{"compound": "SeIBr", "space_group": "#1", "method": "SevenNet-0+D3(BJ) (machine-learned potential)", "remark": "doubtful: it relaxed to a cell whose proportions differ from the given one's by over 8%", "volume [Å³ per atom]": 34}
{"compound": "V5Mo3", "space_group": "Cmmm", "method": "r2SCAN+SOC", "average DOS within approximately ±0.2 eV of the Fermi level [states/eV per atom]": 1.056}
{"compound": "Ga2SnSi3O11", "space_group": "#1", "method": "rVV10", "volume [Å³ per atom]": 14}
{"compound": "intermetallic MgTiIrIn", "space_group": "#216", "method": "DFT-PBEsol", "volume [Å³ per atom]": 16}
{"compound": "B3N2P", "space_group": "I-4m2", "system": "+1.5% biaxial strain in the (110) plane", "method": "mBJ", "calculated electronic band gap [eV]": 2.1}
{"compound": "intermetallic BaZn", "space_group": "#123", "method": "DFT (LDA)", "remark": "doubtful: it includes the strain energy of another functional's geometry", "energy relative to the CsCl-type phase [meV per atom]": -0.16}
{"compound": "InAlBP3", "space_group": "#8", "system": "using the InAlBAs3 cell parameters", "method": "DFT-HSE06", "calculated smallest valence-to-conduction band gap at the same k-point [eV]": 1.584}
{"compound": "molybdenum phosphide (MoP2)", "space_group": "#12", "system": "biaxially strained by +3% in the (001) plane", "method": "DFT-PBEsol", "average DOS within approximately ±0.2 eV of the Fermi level [states/eV per atom]": 0.300, "elastic strain energy [meV per atom]": 27.85, "half-trace of the in-plane stress tensor (compression negative) [GPa]": 9.695}
{"compound": "strontium gold silicide (SrAuSi)", "space_group": "#194", "method": "r2SCAN+D3(BJ)", "remark": "doubtful: it includes the strain energy of another functional's geometry", "E_form [eV per atom]": -0.7}
{"compound": "calcium lead selenide (CaPbSe2)", "space_group": "#123", "method": "DFT-HSE06", "calculated smallest valence-to-conduction band gap at the same k-point [eV]": 1.140}
{"compound": "intermetallic PdNi4Zn5", "space_group": "#123", "method": "DFT (LDA)", "remark": "doubtful: it includes the strain energy of another functional's geometry", "E_form [eV per atom]": -0.3}
{"compound": "CaAs2O6", "space_group": "#162", "method": "GW (G0W0@PBEsol)", "calculated electronic band gap [eV]": 6.2}
{"compound": "Al2Ge2O7", "space_group": "#12", "method": "DFT-r2SCAN", "calculated electronic band gap [eV]": 4.6}
{"compound": "intermetallic Ir5In", "space_group": "#189", "method": "DFT-PBEsol", "remark": "without LO-TO splitting", "highest optical phonon frequency at Γ [cm-1]": 202}
{"compound": "CsRbLiRhBr6", "space_group": "#156", "system": "biaxially strained by -1.5% in the (11-20) plane", "method": "DFT-r2SCAN", "lattice constant a [Å]": 7.408, "length of lattice vector c [Å]": 6.337, "calculated density [g/cc]": 4.405, "mean nearest-neighbour distance [Å]": 2.750, "shortest bond length from Li to its first coordination sphere [Å]": 2.661, "maximum distance from Li to its first-shell neighbors [Å]": 2.684}
{"compound": "zinc indium tin antimonide (ZnIn2SnSb4)", "space_group": "#121", "method": "DFT-r2SCAN", "volume [Å³ per atom]": 33}
{"compound": "intermetallic Li8Al", "space_group": "#139", "method": "HSE03", "volume [Å³ per atom]": 19}
{"compound": "indium germanide (InGe)", "space_group": "#123", "method": "RPA@r2SCAN", "E_form [eV per atom]": 0.3}
{"compound": "CuGa3P2Se2", "space_group": "#115", "method": "WC", "m_h* (harmonic average over directions) [mₑ]": 0.190, "Hill shear modulus [GPa]": 36.96, "Young's modulus (Voigt–Reuss–Hill average) [GPa]": 95.38, "elastic stiffness coefficient c11 [GPa]": 132.0, "elastic stiffness coefficient c12 [GPa]": 34.45}
{"compound": "In2Al2AsBi3", "space_group": "#160", "system": "using the In2Al2AsSb3 cell parameters", "method": "DFT-r2SCAN", "mean nearest-neighbour distance [Å]": 2.631, "⟨d_NN⟩ (Bi site, 4-fold coordination) [Å]": 2.744}
{"compound": "ScZrAg4Ga2", "space_group": "P-6m2", "method": "DFT-PBEsol", "average DOS within approximately ±0.2 eV of the Fermi level [states/eV per atom]": 0.332, "Hill shear modulus [GPa]": 42.00, "Young's modulus (Voigt–Reuss–Hill average) [GPa]": 111.2, "elastic stiffness coefficient c11 [GPa]": 171.0, "elastic stiffness coefficient c12 [GPa]": 92.60, "elastic stiffness coefficient c13 [GPa]": 53.94}
{"compound": "potassium lithium telluride (KLiTe)", "space_group": "#187", "method": "DSH", "calculated electronic band gap [eV]": 3.6}
{"compound": "intermetallic Ca3CuSn2", "space_group": "#123", "method": "SevenNet-l3i5 (machine-learned potential)", "wavenumber of the lowest-lying optical phonon at the Brillouin zone centre (negative if imaginary) [cm-1]": 41.38}
{"compound": "CoRh3S8", "space_group": "R-3m", "method": "r2SCAN+rVV10", "calculated electronic band gap [eV]": 0.0}